DFT results

Task: estimate the DD-PBE0 on HSE06 geometries result for Y at a substitutional site in carbon (C) (space group Fd-3m, #227) (charge +2, spin 3/2, about C3v symmetry, nucleus: C with 4 C at 1.52 to 1.55 Å, 2.17 Å from the atom with the most spin, mean of 6 alike) (remark: the ground state is unsure).
Answer: ¹³C isotropic hyperfine parameter a_iso 11.2 MHz, anisotropic ¹³C HFC A_aniso (A∥ = A_iso + 2A_aniso) 1.97 MHz and integrated spin magnetization in the atom's Voronoi volume 0.045 electrons